Relaxed structures from a DFT study of Ca on Al's site next to Ge on Al's site in AlN (P63mc)

They can include metastable forms, forms that only their symmetry keeps from distorting, and reference structures, such as a clean host or a free molecule. Many lattices were held, and may come from another functional. Learned potentials proposed many of the starting structures, and made any amorphous part.

A supercell with the defect (78 Al, 1 Ca, 1 Ge and 80 N atoms), relaxed in r2SCAN:
160
Lattice="-12.4285 0 0 6.2142 -5.3817 9.9579 -1.5536 13.4542 0" pbc="T T T"
Al -9.302 1.802 0.002
Al -12.447 1.864 0.002
Al -10.853 4.501 0.006
Al -7.771 4.476 -0.001
Al -4.676 4.507 0.005
Al -12.413 7.146 0.007
Al -6.235 7.151 0.008
Al -3.108 7.181 0
Al -10.866 9.836 0.003
Al -9.301 12.577 0.017
N -10.871 -0.902 1.889
N -7.771 -0.892 1.906
N -4.663 -0.9 1.901
N -9.324 1.786 1.894
N -6.214 1.792 1.899
N -3.105 1.799 1.905
N 0.002 1.795 1.9
N -10.867 4.487 1.906
N -7.769 4.48 1.902
N -4.665 4.488 1.904
N -1.554 4.484 1.896
N -9.319 7.176 1.901
N -6.222 7.166 1.911
N -3.106 7.18 1.899
N 0.006 7.168 1.905
N -10.873 9.868 1.898
N -7.771 9.868 1.903
N -4.664 9.864 1.901
N -1.547 9.867 1.896
N -1.553 -0.898 2.192
Al -10.88 0.918 2.502
Al -7.763 0.901 2.498
Al -4.654 0.894 2.488
Al -1.558 0.91 2.548
Al -9.32 3.584 2.488
Al -6.211 3.586 2.489
Al -3.109 3.591 2.492
Al -0.001 3.594 2.489
Al -10.867 6.279 2.499
Al -7.774 6.274 2.499
Al -4.659 6.279 2.487
Al -1.555 6.276 2.485
Al -9.317 8.964 2.496
Al -6.215 8.967 2.484
Al -3.11 8.974 2.488
Al 0.001 8.963 2.489
Al -10.85 11.649 2.506
Al -7.764 11.662 2.494
Al -4.675 11.652 2.546
Al -1.566 11.639 2.559
N -9.321 -1.786 4.386
N -6.221 -1.787 4.388
N -3.138 -1.813 4.44
N 0.038 -1.811 4.438
N -7.768 0.898 4.393
N -4.658 0.897 4.392
N -1.554 0.934 4.44
N 1.552 0.89 4.389
N -9.321 3.576 4.378
N -6.21 3.584 4.386
N -3.109 3.594 4.393
N -0.001 3.589 4.382
N -7.776 6.275 4.404
N -4.656 6.278 4.385
N -1.556 6.275 4.38
N 1.56 6.279 4.4
N -9.323 8.967 4.399
N -6.214 8.968 4.381
N -3.104 8.974 4.391
N -0.001 8.967 4.376
Al -1.555 -0.896 4.933
Al -7.766 -0.895 4.987
Al -4.67 -0.894 4.996
Al 1.563 -0.895 5.011
Al -9.321 1.79 4.986
Al -6.21 1.791 4.98
Al -3.113 1.804 4.996
Al 0.003 1.803 4.998
Al -7.769 4.469 4.967
Al -4.661 4.485 4.976
Al -1.552 4.485 4.979
Al 1.555 4.474 4.966
Al -9.325 7.177 5.014
Al -6.209 7.177 4.954
Al -3.102 7.177 4.971
Al -0.006 7.176 4.964
Al -7.762 9.873 4.965
Al -4.663 9.857 4.992
Al -1.546 9.855 5
Al 1.544 9.869 4.971
N 3.084 -3.57 6.85
N 1.551 4.454 6.847
N -6.194 7.184 6.846
N -0.023 7.188 6.845
N -6.192 -3.572 6.851
N -3.104 -3.597 6.893
N -0.001 -3.593 6.893
N -7.768 -0.9 6.884
N -4.661 -0.89 6.888
N -1.553 -0.9 6.862
N 1.555 -0.887 6.895
N -6.212 1.786 6.877
N -3.112 1.799 6.891
N 0.003 1.791 6.888
N 3.108 1.788 6.883
N -7.765 4.458 6.855
N -4.661 4.485 6.882
N -1.551 4.485 6.879
N -9.322 7.175 6.943
N -3.106 7.176 6.87
Al 1.495 6.243 7.445
Al -7.723 6.251 7.413
Al -4.651 6.28 7.433
Al -6.217 8.968 7.429
Al 3.103 9.033 7.45
Al -6.209 -1.787 7.476
Al -3.103 -1.791 7.453
Al -0.004 -1.791 7.462
Al 3.103 -1.789 7.482
Al -7.766 0.896 7.472
Al -4.658 0.898 7.477
Al -1.554 0.889 7.458
Al 1.552 0.902 7.483
Al -6.211 3.575 7.469
Al -3.102 3.588 7.471
Al -0.002 3.581 7.478
Al 3.103 3.587 7.461
Al -1.554 6.279 7.467
Al -3.103 8.966 7.471
Al 0.004 8.966 7.469
N 4.658 -4.184 9.27
N -7.5 6.128 9.262
N 1.281 6.118 9.262
N -4.663 -4.507 9.366
N -1.553 -4.482 9.373
N 1.558 -4.488 9.373
N -3.108 -1.805 9.363
N -0.004 -1.792 9.368
N -6.179 -1.742 9.373
N 3.078 -1.737 9.373
N -4.643 0.897 9.373
N -1.564 0.877 9.365
N 1.547 0.912 9.379
N 4.662 0.904 9.371
N -6.179 3.536 9.369
N -0.04 3.531 9.374
N -3.105 3.587 9.369
N 3.11 3.602 9.367
N -4.62 6.285 9.366
N -1.612 6.274 9.365
Al 1.499 4.446 9.949
Al -0.052 7.15 9.949
Ca 3.078 7.173 9.909
Al 0.01 -3.583 9.956
Al 3.098 -3.526 9.953
Al 4.658 -0.89 9.953
Al -3.099 1.793 9.957
Al 4.707 4.423 9.956
Al -1.555 4.483 9.956
Ge -6.171 7.15 9.953

A supercell with the defect (79 Al, 1 Ca and 80 N atoms, charge -1), relaxed in r2SCAN:
160
Lattice="-12.4285 0 0 6.2142 -5.3817 9.9579 -1.5536 13.4542 0" pbc="T T T"
Al -12.428 1.793 0.004
Al -9.321 1.794 0.002
Al -12.426 7.183 0.009
Al -10.878 9.869 0.008
Al -1.55 9.866 0.008
Al -6.226 1.803 0.058
Al -3.096 1.802 0.057
Al -6.214 12.541 0.059
N -10.875 -0.892 1.889
N -7.761 -0.894 1.897
N -1.56 -0.894 1.897
N -9.325 1.794 1.902
N 0.005 1.794 1.904
N -10.875 4.478 1.89
N -7.772 4.492 1.9
N -4.661 4.485 1.903
N -1.548 4.485 1.893
N -9.32 7.171 1.886
N -6.214 7.174 1.897
N -3.111 7.17 1.887
N 0.003 7.182 1.909
N -10.879 9.866 1.909
N -7.768 9.861 1.892
N -4.66 9.861 1.894
N -1.549 9.865 1.909
N -4.661 -0.939 1.954
N -6.248 1.817 1.953
N -3.074 1.815 1.951
Al -4.661 0.896 2.435
Al -10.874 0.898 2.492
Al -7.777 0.897 2.507
Al -1.544 0.898 2.508
Al -9.32 3.587 2.489
Al -6.22 3.601 2.507
Al -3.102 3.599 2.505
Al 0 3.589 2.491
Al -10.867 6.272 2.476
Al -7.769 6.282 2.49
Al -4.661 6.278 2.49
Al -1.559 6.276 2.477
Al -9.317 8.962 2.477
Al -6.214 8.969 2.488
Al -3.112 8.961 2.477
Al 0.001 8.971 2.529
Al -7.775 11.648 2.508
Al -4.653 11.648 2.508
Al -10.874 11.671 2.478
Al -1.554 11.671 2.478
N -9.32 -1.766 4.359
N -6.223 -1.801 4.403
N -3.099 -1.799 4.404
N -0.001 -1.766 4.359
N -7.77 0.899 4.4
N -4.663 0.896 4.37
N -1.55 0.901 4.4
N 1.555 0.903 4.393
N -9.315 3.583 4.387
N -6.214 3.6 4.402
N -3.113 3.594 4.398
N 0 3.59 4.392
N -7.766 6.278 4.391
N -4.664 6.281 4.39
N -1.575 6.263 4.358
N 1.577 6.26 4.357
N -9.302 8.955 4.358
N -6.214 8.967 4.382
N -3.127 8.957 4.359
N 0 8.968 4.449
Al -7.769 -0.893 4.992
Al -4.662 -0.894 4.968
Al -1.552 -0.891 4.991
Al 1.554 -0.898 4.976
Al -9.319 1.792 4.986
Al -6.208 1.796 4.967
Al -3.117 1.793 4.967
Al 0.001 1.795 4.985
Al -7.769 4.487 4.984
Al -4.661 4.492 4.986
Al -1.558 4.481 4.988
Al 1.56 4.478 4.983
Al 0.001 7.114 4.96
Al -9.325 7.176 4.975
Al -6.215 7.178 4.981
Al -3.104 7.177 4.975
Al -7.766 9.859 4.987
Al -4.663 9.86 4.987
Al -1.603 9.897 4.963
Al 1.603 9.897 4.963
N -0.255 -3.434 6.781
N 3.365 -3.435 6.781
N 0.001 6.863 6.776
N -6.167 -3.591 6.88
N -3.155 -3.588 6.881
N -4.664 -0.891 6.873
N 1.554 -0.9 6.88
N -7.733 -0.844 6.885
N -1.586 -0.842 6.884
N -6.205 1.813 6.874
N -3.127 1.795 6.874
N 0.002 1.789 6.882
N 3.116 1.783 6.885
N -1.584 4.424 6.883
N 1.587 4.423 6.879
N -7.767 4.484 6.884
N -4.664 4.493 6.884
N -9.325 7.174 6.881
N -6.215 7.168 6.884
N -3.102 7.177 6.881
Ca 0.001 8.962 7.43
Al -6.21 -1.796 7.457
Al -3.112 -1.791 7.457
Al -0.046 -1.757 7.461
Al 3.154 -1.759 7.461
Al -7.748 0.918 7.473
Al -4.667 0.895 7.463
Al -1.568 0.923 7.467
Al 1.555 0.892 7.467
Al -6.211 3.597 7.469
Al -3.129 3.572 7.472
Al 0.002 3.582 7.463
Al 3.124 3.566 7.477
Al -1.558 6.216 7.459
Al 1.56 6.215 7.458
Al -7.773 6.278 7.471
Al -4.656 6.283 7.472
Al -6.214 8.962 7.478
Al -3.151 8.995 7.461
Al 3.152 8.993 7.461
N -4.661 -4.487 9.377
N -1.555 -4.48 9.372
N 4.663 -4.482 9.373
N -6.213 -1.797 9.364
N -3.107 -1.793 9.365
N -0.005 -1.789 9.374
N 3.111 -1.79 9.373
N -4.665 0.897 9.368
N -1.556 0.905 9.368
N 1.553 0.895 9.367
N 4.668 0.905 9.375
N -6.213 3.592 9.37
N -3.116 3.586 9.374
N 0.001 3.586 9.366
N 3.114 3.584 9.376
N -7.77 6.278 9.372
N -4.658 6.28 9.373
N -1.552 6.273 9.369
N 1.552 6.272 9.369
N 1.553 -4.485 9.676
Al -4.662 -0.901 9.95
Al -1.556 -0.892 9.956
Al 1.553 -0.903 9.957
Al 4.665 -0.896 9.954
Al -3.11 1.792 9.954
Al 0 1.794 9.956
Al 3.107 1.789 9.954
Al -1.554 4.482 9.954
Al 1.554 4.483 9.956
Al -6.214 7.177 9.956
Al -3.097 7.181 9.954
Al 3.098 7.179 9.954
